DFT results

crystal; symmetry; system; functional; remark; isotropic ⁹⁹Tc hyperfine coupling a [MHz]; axial ⁹⁹Tc hyperfine coupling b (A∥ = a + 2b) [MHz]
tetragonal SrTiO3; I4/mcm; Tc on Ti's site, charge +1, spin 1, about C1 symmetry, nucleus: Tc with 6 O at 1.89 to 2.01 Å, part of the defect and with the most spin; HSE; "transition-metal guests' couplings missed their lab check; some of the distortion may be the host's own; the orbital term is left out, and may be large"; -330; 65.9